Ag2CdGeS4 (I-42m) by HSE => calculated band gap Eg 1.64 eV; vs measured: Ag2CdGeS4 (orthorhombic): band gap = 2.32 eV
triclinic YScTe2SeS (P1, triclinic), temperature: 300 by Boltzmann equation in r2SCAN => isotropic average of the lattice thermal conductivity tensor at 300 K (Boltzmann transport, r2SCAN meta-GGA) 1.35 W/(m·K), lowest principal lattice thermal conductivity at 300 K from the phonon Boltzmann equation with r2SCAN force constants 0.90 W/(m·K), κL,max/κL,min at 300 K (r2SCAN, BTE) 1.86, mean ratio of phonon line width to phonon frequency at 300 K (DFT-BTE, r2SCAN) 3.57 %, proportion of κL due to wave-like phonon tunnelling at 300 K (Boltzmann equation, r2SCAN) 8.74 %
(211) tetragonal Ba4PtSb2 surface (I-42d, tetragonal) by r2SCAN+rVV10 (remark: perhaps lowered by a distortion) => γ_surf 0.59 J/m^2
tetragonal HfZr2Pd3Pt6 (P4/mmm, tetragonal), spin-orbit: if heavy by the Boltzmann equation for a metal (r2SCAN, scaled by Ziman's formula, with PBEsol's spin-orbit correction) => phonon contribution to the resistivity at 77 K from Ziman's formula with the r2SCAN functional and any spin-orbit coupling (SOC) correction 2.63 μΩ·cm